DFT results

| crystal | symmetry | case | method | remark | calculated lowest direct bandgap [eV] | observed |
|---|---|---|---|---|---|---|
| ScPO4 | Cmmm | on the lattice of ScSbO4 | DFT (PBEsol) | doubtful: the gap is so narrow that the bands may be crossed or inverted | 0.100 | - |
| calcium nitride | P-3m1, no. 164 | - | TPSSh | - | 2.535 | Ca3N2 (α, anti-bixbyite, Ia-3): band gap 1.55 eV |
| Al3NP2 | Imm2, no. 44 | - | PBEsol+D3(BJ) | - | 0.183 | - |
| Zn2SrO3 | Immm, no. 71 | -4.5% biaxial strain in (001), no Poisson relaxation | MS1 | - | 2.508 | - |
| SrBaTe2 | P4/mmm, no. 123 | external pressure of 3 GPa | B3PW91 | - | 2.613 | - |
| YGaN2 | P2/m | - | r2SCAN0 | - | 3.088 | - |
| Hg3ZnTe4 | Amm2 | - | HSE12 | - | 0.625 | - |
| Ga2Ag2SeTe3 | C2, no. 5 | - | mBEEF | - | 0.657 | - |
| Hf2N2O | C2/m, no. 12 | - | PBEsol0 | - | 3.744 | - |
| Zn2Be3SeTe4 | R3m, no. 160 | -0.75% [11-20] uniaxial strain | hybrid DFT (HSE06) | - | 2.167 | - |
| Rb3ClBr2 | P-3m1, no. 164 | external pressure of 0.5 GPa | MS2 | - | 5.109 | - |
| CaGeP2 | I-42d | - | hybrid DFT (HSE06) | - | 2.332 | - |